Crystal & Space group & System & experimental value & Functional & Remark & Result \\
\hline
anatase-type SnO2 & I41/amd & - & SnO2 (rutile, P42/mnm): highest zone-centre phonon 782 cm⁻¹ (single crystal, B2g, Raman active) & DFT-PBEsol & without LO-TO splitting & highest optical phonon frequency at Γ 722 cm-1 \\
ordered Sn0.5Ge0.5O2 & Cmmm & ε_[010] = -1.2%, uniaxial & - & rigid-ion Morse (force field) & - & V/N 11 Å³/atom \\
ordered Mg0.5Cd0.5S & I-42d & - & - & DFT-PBEsol & - & GH 17.70 GPa; VRH Young's modulus 48.30 GPa; elastic modulus C11 71.75 GPa; elastic modulus C12 52.74 GPa; elastic modulus C13 52.92 GPa \\
LiInAsCl & R3m & - & - & DFT-PBEsol & - & formation enthalpy -0.8 eV per atom \\
TiMnO4 & Pmn2_1 & - & - & DFT-PBEsol & not the ground state; doubtful & hole effective mass mh* harmonically averaged over directions 5.417 mₑ \\
InGaAl2P4 & Pm & strained +6.75% in shear between [001] and [100] & - & PET-MAD-S 1.6 (machine-learned potential) & - & elastic strain energy 11.39 meV/atom; shear component of the stress tensor 2.463 GPa \\
ScVO2F2 & C2/c & - & - & PBE+U & - & formation enthalpy -3.3 eV per atom \\
CdI2 (cadmium diiodide) & - & two-dimensional (2D) nanosheet & - & PET-OMat-S (machine-learned potential) & without LO-TO splitting & highest optical phonon frequency at Γ 158 cm-1 \\
PbCd4Te5 & C2/m & - & - & DFT-r2SCAN & - & average DOS within approximately ±0.2 eV of the Fermi level 0.051 states/eV per atom \\
rock salt rubidium hydride & Fm-3m & - & - & DFT-PBE & - & VRH Poisson's ratio 0.196; polycrystalline P-wave velocity 2.909 km/s; isotropic aggregate VS 1.789 km/s; Debye temperature from elastic constants 194.1 K \\
TaAl3 (tantalum trialuminide) & Cmmm & - & - & PET-OMat-S (machine-learned potential) & - & lowest ω_opt(Γ) (< 0 if imaginary) 118.3 cm-1 \\
W3RuCN3 & P3m1 & - & - & r²SCAN+rVV10 & - & average DOS within approximately ±0.2 eV of the Fermi level 0.585 states/eV per atom \\